Computed values

orthorhombic LiSrAs in Pnma, orthorhombic was studied in r²SCAN, where its density equals 4.04 g/cm³, its energy above competing phases equals -62 meV/atom and its cohesive energy equals 3.29 eV/atom.

Within GGA-PBEsol, a (10-10)-oriented surface of D019 Ni3Sn (spin-paired calculation) is found to have a surface energy of 1.59 J/m².

Within r2SCAN, against HSE06's band edges, the point defect S_i in monoclinic LaBiO4 in C2/c, monoclinic is found to have a defect's acceptor level, above the valence-band top of 2.36 eV.

rhombohedral MgZnTeSe in R3m, rhombohedral was studied in r²SCAN, where its electronic permittivity by r2SCAN equals 5.83.

Within r²SCAN, Ti4In3 in P63/m is found to have a magnetic moment of 0.00 μB per atom.

Hf12Zr4N15F in P-3m1 (no spin) was studied in r²SCAN, where its density equals 11.98 g/cm³, its cohesive energy equals 7.25 eV/atom and its states at Fermi level equals 0.257 per eV per atom.

Within r2SCAN+rVV10, orthorhombic ZnGaSnSb3 in Imm2, orthorhombic is found to have a surface energy of the lowest termination of the easiest face of 0.58 J/m² and a work function of the lowest termination of the easiest face of 4.88 eV.

Within r²SCAN, the point defect H_i in orthorhombic ErTl2 in Cmmm, orthorhombic (remark: 4f moments left out) is found to have a binding energy of one added H atom of 0.13 eV, a volume that one added H atom takes up of 4.5 Å³ and a change of the cell's net moment with one H atom added of 0.00 μB.